Simulation summary

wz-AlN:Ca,Zr with 8.33% Ca and 8.33% Zr as percentages of all cation sites (biaxially strained (+2%) (0001) film, single Al40Ca4Zr4N48 SQS, coherent polarization reversal through the layered hexagonal phase) was studied in LDA (remark: the same calculation in r2SCAN+rVV10 missed its lab check; real films switch at far lower fields), where its intrinsic coercive field from the path's steepest slope (forward) equals 20.2 MV/cm and its intrinsic coercive field from the path's steepest slope (backward) equals 19.6 MV/cm.

Within r2SCAN+rVV10, Hf0.5Zr0.5O2:Sc (Pca2₁, 12.5% cation-site substitution, 3.12% of O sites vacant for charge balance) ((001) epitaxial film, biaxial strain of -2%, alloy modelled by one Hf14Zr14Sc4O62 SQS, spatially uniform switching via a tetragonal structure) (remark: this method missed its lab check; the polar phase is strongly distorted; real films switch at far lower fields) is found to have an intrinsic coercive field from the path's steepest slope (forward) of 7.0 MV/cm and an intrinsic coercive field from the path's steepest slope (backward) of 5.1 MV/cm.

Within r2SCAN, polar orthorhombic (Pca21) ZrO2 with Sr on 6.25% of the cation sites and compensating vacancies on 3.12% of the O sites ((001) film at -2% biaxial strain, one quasi-random Zr30Sr2O62 cell, uniform polarization reversal with oxygen crossing the cation planes, through Pbcm) (remark: the same calculation in r2SCAN+rVV10 missed its lab check; real films switch at far lower fields) is found to have an intrinsic coercive field from the path's steepest slope (forward) of 17.2 MV/cm and an intrinsic coercive field from the path's steepest slope (backward) of 17.1 MV/cm.

wz-AlN:Sr,Zr with 25% Sr and 25% Zr as percentages of all cation sites (0 GPa, one Al24Sr12Zr12N48 quasirandom supercell, spatially uniform +P to −P switching through P6_3/mmc) was studied in r2SCAN+rVV10 (remark: this method missed its lab check; real films switch at far lower fields), where its intrinsic coercive field from the path's steepest slope (forward) equals 31.6 MV/cm and its intrinsic coercive field from the path's steepest slope (backward) equals 21.0 MV/cm.

wz-GaN:Be,Zr with 25% Be and 25% Zr as percentages of all cation sites (0 GPa, one Ga24Be12Zr12N48 quasirandom supercell, spatially uniform +P to −P switching through P6_3/mmc) was studied in r2SCAN (remark: the same calculation in r2SCAN+rVV10 missed its lab check; real films switch at far lower fields), where its intrinsic coercive field from the path's steepest slope (forward) equals 23.5 MV/cm and its intrinsic coercive field from the path's steepest slope (backward) equals 20.2 MV/cm.

HfO2:Y (Pca2₁, 6.25% cation-site substitution, 1.56% of O sites vacant for charge balance) ((111) layer under equibiaxial strain of 0%, one Hf30Y2O63 special quasi-random cell, domain-wall-free switching with interchange of spacer and polar sublayers) was studied in LDA (remark: the same calculation in r2SCAN+rVV10 missed its lab check; real films switch at far lower fields), where its intrinsic coercive field from the path's steepest slope (forward) equals 13.7 MV/cm and its intrinsic coercive field from the path's steepest slope (backward) equals 10.9 MV/cm.

Within LDA, Pca2₁ Hf0.5Zr0.5O2 with Mg on 6.25% and Nb on 12.5% of the cation sites (unstressed, one Hf13Zr13Nb4Mg2O64 SQS, uniform polarization inversion, SA-type oxygen displacement across the cation planes, Pbcm structure on the path) (remark: the same calculation in r2SCAN+rVV10 missed its lab check; real films switch at far lower fields) is found to have an intrinsic coercive field from the path's steepest slope (forward) of 15.7 MV/cm and an intrinsic coercive field from the path's steepest slope (backward) of 16.8 MV/cm.

Within PBEsol, HfO2:In (Pca2₁, 6.25% cation-site substitution, 1.56% of O sites vacant for charge balance) ((111) epitaxial film, biaxial strain of -2%, alloy modelled by one Hf30In2O63 SQS, spatially uniform switching via a tetragonal structure) (remark: the same calculation in r2SCAN+rVV10 missed its lab check; the tetragonal structure is distorted; real films switch at far lower fields) is found to have an intrinsic coercive field from the path's steepest slope (forward) of 13.0 MV/cm and an intrinsic coercive field from the path's steepest slope (backward) of 10.1 MV/cm.

Pca2₁ ZrO2 with La on 3.12% and V on 3.12% of the cation sites (unstressed, one Zr30LaVO64 SQS, uniform polarization inversion, SA-type oxygen displacement across the cation planes, Pbcm structure on the path) was studied in LDA (remark: the same calculation in r2SCAN+rVV10 missed its lab check; real films switch at far lower fields), where its intrinsic coercive field from the path's steepest slope (forward) equals 13.1 MV/cm and its intrinsic coercive field from the path's steepest slope (backward) equals 11.7 MV/cm.

Within PBEsol, wurtzite AlN with 33.3% Y on the cation sublattice (biaxially strained (+1%) (0001) film, single Al32Y16N48 SQS, coherent polarization reversal through the layered hexagonal phase) (remark: the same calculation in r2SCAN+rVV10 missed its lab check; real films switch at far lower fields) is found to have an intrinsic coercive field from the path's steepest slope (forward) of 23.1 MV/cm and an intrinsic coercive field from the path's steepest slope (backward) of 23.3 MV/cm.

Within LDA, polar orthorhombic (Pca21) Hf0.5Zr0.5O2 with C on 3.12% of the anion sites and compensating vacancies on 3.12% of the O sites (stress-free boundary conditions, one quasirandom Hf16Zr16C2O60 simulation cell, whole-cell polarization switching that swaps polar and spacer layers) (remark: the same calculation in r2SCAN+rVV10 missed its lab check; real films switch at far lower fields) is found to have an intrinsic coercive field from the path's steepest slope (forward) of 8.4 MV/cm and an intrinsic coercive field from the path's steepest slope (backward) of 4.1 MV/cm.

Within PBEsol, polar orthorhombic (Pca21) Hf0.5Zr0.5O2 with Sn on 6.25% of the cation sites ((111) film at 0% biaxial strain, one quasi-random Hf15Zr15Sn2O64 cell, uniform polarization reversal through the tetragonal structure) (remark: the same calculation in r2SCAN+rVV10 missed its lab check; real films switch at far lower fields) is found to have an intrinsic coercive field from the path's steepest slope (forward) of 13.5 MV/cm and an intrinsic coercive field from the path's steepest slope (backward) of 13.8 MV/cm.

Within r2SCAN+rVV10, wurtzite ZnO with 25% Be on the cation sublattice (biaxially strained (-1%) (0001) film, single Zn36Be12O48 SQS, coherent polarization reversal through the layered hexagonal phase) (remark: this method missed its lab check; real films switch at far lower fields) is found to have an intrinsic coercive field from the path's steepest slope (forward) of 34.0 MV/cm and an intrinsic coercive field from the path's steepest slope (backward) of 35.0 MV/cm.